Nb3Mo13 (space group Amm2) was studied in HSE06 (remark: doubtful: it includes the strain energy of another functional's geometry), where its formation energy equals -0.07 eV atom⁻¹.